Compound  Space group  Case  Theory  Remark  Result
ordered Zn₀.₇₅Cd₀.₂₅  No. 166  -  GGA-PBEsol  doubtful  mean density of states in a window of roughly ±0.2 eV centred on EF 0.338 states/eV per atom; average electron speed at the Fermi level 10.49 10⁵ m/s
Sn₄S₅  No. 87  (110) biaxial strain, ε∥ = +2.4%, ε⊥ = 0  HSE  doubtful: the cells may differ in a second way, such as a distortion that only some of them made, so their differences needn't come from the stated change  mean density of states in a window of roughly ±0.2 eV centred on EF 0.124 states/eV per atom; strain energy -0.867 meV atom⁻¹; half-trace of the in-plane stress tensor (compression negative) 1.257 GPa
2H-NbS₂  -  under uniaxial strain of +2% in the [112̄0] direction  rVV10  -  mean density of states in a window of roughly ±0.2 eV centred on EF 0.979 states/eV per atom; strain energy 3.467 meV atom⁻¹; uniaxial stress (tension positive) 2.714 GPa
TaV₂C  No. 194  -  OFR2  -  mean density of states in a window of roughly ±0.2 eV centred on EF 1.045 states/eV per atom
Cu6Zn2N  Fm-3m  -  r2SCAN-L  -  mean density of states in a window of roughly ±0.2 eV centred on EF 0.384 states/eV per atom
TiGe  Immm  -  GGA-PBEsol  -  mean density of states in a window of roughly ±0.2 eV centred on EF 0.795 states/eV per atom
WAl3  P4/mmm  -  AM05  doubtful  mean density of states in a window of roughly ±0.2 eV centred on EF 0.509 states/eV per atom; average electron speed at the Fermi level 5.727 10⁵ m/s
HfZrCo2Zn  Imm2  +1.5% uniaxial strain along [010]  HSE  -  mean density of states in a window of roughly ±0.2 eV centred on EF 0.537 states/eV per atom; strain energy 2.179 meV atom⁻¹; uniaxial stress (tension positive) 3.044 GPa
WP₂  No. 12  -  LDA  -  mean density of states in a window of roughly ±0.2 eV centred on EF 0.264 states/eV per atom
V₄WRu  No. 65  -  AM05  -  mean density of states in a window of roughly ±0.2 eV centred on EF 0.505 states/eV per atom
ZrZnAg  No. 129  -  r2SCAN+SOC  -  mean density of states in a window of roughly ±0.2 eV centred on EF 0.592 states/eV per atom
BaAuNiGa  No. 160  -  LDA  -  mean density of states in a window of roughly ±0.2 eV centred on EF 0.745 states/eV per atom; average electron speed at the Fermi level 3.893 10⁵ m/s
ZnYSn2  I4/mmm  -  GGA-PBEsol  -  mean density of states in a window of roughly ±0.2 eV centred on EF 0.382 states/eV per atom; average electron speed at the Fermi level 8.270 10⁵ m/s; polycrystalline shear modulus in the Voigt-Reuss-Hill approximation 42.89 GPa; E_VRH 106.7 GPa; elastic tensor component C11 107.6 GPa; elastic tensor component C12 60.11 GPa
LaScNi2Sn2  P-3m1  at 2 GPa  HSE  -  mean density of states in a window of roughly ±0.2 eV centred on EF 0.308 states/eV per atom
Ru₅Ni  No. 187  -  AM05  -  mean density of states in a window of roughly ±0.2 eV centred on EF 0.948 states/eV per atom
Ta₆NiPt₃  No. 38  (100) in-plane biaxial strain of +1.5%  optB86b-vdW  -  mean density of states in a window of roughly ±0.2 eV centred on EF 0.786 states/eV per atom; strain energy 8.477 meV atom⁻¹; half-trace of the in-plane stress tensor (compression negative) 5.323 GPa
Hf₄RhIn  No. 123  (001) in-plane biaxial strain of +1.2%  HSE  -  mean density of states in a window of roughly ±0.2 eV centred on EF 0.494 states/eV per atom; strain energy 1.418 meV atom⁻¹; half-trace of the in-plane stress tensor (compression negative) 1.244 GPa
HfZr2Au  P4/mmm  -  WC  -  mean density of states in a window of roughly ±0.2 eV centred on EF 0.745 states/eV per atom; average electron speed at the Fermi level 2.799 10⁵ m/s
SrRhCoP₂  No. 119  -  MS-PBEl  -  mean density of states in a window of roughly ±0.2 eV centred on EF 0.554 states/eV per atom
Pd₅SnSe₂  No. 139  -  r2SCAN+D3(BJ)  -  mean density of states in a window of roughly ±0.2 eV centred on EF 0.404 states/eV per atom
Y₂PdRh  No. 123  -  GGA-PBEsol  -  mean density of states in a window of roughly ±0.2 eV centred on EF 0.608 states/eV per atom; average electron speed at the Fermi level 5.216 10⁵ m/s; polycrystalline shear modulus in the Voigt-Reuss-Hill approximation 34.58 GPa; E_VRH 93.81 GPa; elastic tensor component C11 149.8 GPa; elastic tensor component C12 91.49 GPa
BaIr₂Co  No. 160  -  HISS  -  mean density of states in a window of roughly ±0.2 eV centred on EF 0.244 states/eV per atom; electron spin polarization in an energy window around EF -14.14 %; largest on-site spin moment 2.045 μB
Zr₂PdCu₃In₂  No. 115  -  WC  -  mean density of states in a window of roughly ±0.2 eV centred on EF 0.256 states/eV per atom
Ta2Ag  I4/mmm  -  AM05  -  mean density of states in a window of roughly ±0.2 eV centred on EF 0.614 states/eV per atom; average electron speed at the Fermi level 5.502 10⁵ m/s